DFT results

PBEsol run on cubic NbRuAgAl in F4̄3m (remark: doubtful: it includes the strain energy of another functional's geometry) finished: E_form = -0.09 eV atom⁻¹
AM05 run on trigonal GaBN₂ in P3m1 finished: E_form = -0.69 eV atom⁻¹
PBEsol run on trigonal YLiOTe in P3m1 finished: E_form = -1.86 eV atom⁻¹
PBE run on GeSiO4 in C2221 finished: E_form = -2.20 eV atom⁻¹
PET-OMat-S (machine-learned potential) run on hexagonal Zr₂AlN in P6₃/mmc finished: E_form = -1.13 eV atom⁻¹
PBE run on hexagonal NdYCo₈Ga₂ in P6/mmm finished: E_form = -0.20 eV atom⁻¹
PET-OMAD-S (machine-learned potential) run on trigonal InAlSbAs in P3m1 finished: E_form = -0.16 eV atom⁻¹
PBEsol run on tetragonal ordered Sc₀.₅In₀.₅N in P4/mmm finished: E_form = -0.88 eV atom⁻¹
PBEsol run on rhombohedral Ag₄AsF in R3̄m finished: E_form = -0.19 eV atom⁻¹
PBE run on trigonal InGaPSb in P3m1 finished: E_form = -0.14 eV atom⁻¹
PBE+D3 run on orthorhombic B₂Al₃AsSb₄ in Imm2 finished: E_form = 0.18 eV atom⁻¹
PBE run on tetragonal YIn₂AlN₄ in I4/mmm (remark: doubtful: it includes the strain energy of another functional's geometry) finished: E_form = -0.42 eV atom⁻¹
PBE run on monoclinic AgCu₂Ge in Pm finished: E_form = 0.08 eV atom⁻¹
PBEsol run on cubic KSrTiBiO₆ in F4̄3m (remark: doubtful: it includes the strain energy of another functional's geometry) finished: E_form = -2.17 eV atom⁻¹
MACE-MPA-0 (machine-learned potential) run on tetragonal PbRu₂ZrO₆ in P4/mmm finished: E_form = -1.28 eV atom⁻¹
MACE-MPA-0 (machine-learned potential) run on BaCaO2 in P-6m2 finished: E_form = -2.67 eV atom⁻¹
LDA run on hexagonal tantalum ditelluride in P6₃/mmc (remark: doubtful: it includes the strain energy of another functional's geometry) finished: E_form = -0.34 eV atom⁻¹
MACE-MPA-0 (machine-learned potential) run on tetragonal PbSi in I4̄m2 finished: E_form = 0.56 eV atom⁻¹
PET-OMat-S (machine-learned potential) run on NiSi in P4/mmm finished: E_form = -0.29 eV atom⁻¹ [observed: NiSi (Pnma): formation enthalpy = -85.9 kJ/mol, or -0.445 eV/atom]
SevenNet-0 (machine-learned potential) run on rhombohedral LiHNb₂O₆ in R3 finished: E_form = -2.13 eV atom⁻¹
LDA run on SnSi4Ge5 in Cm finished: E_form = 0.04 eV atom⁻¹
PET-MAD-S 1.6+D3(BJ) (machine-learned potential) run on cubic ordered Ba₀.₇₅Ca₀.₂₅Br₂ in Pm3̄m finished: E_form = -2.68 eV atom⁻¹
r2SCAN+D3(BJ)-ATM run on monoclinic BiTaBr₈ in P2/m finished: E_form = -1.07 eV atom⁻¹
PBE run on monoclinic V₁₁MnB₆C₂ in P2/m finished: E_form = -0.65 eV atom⁻¹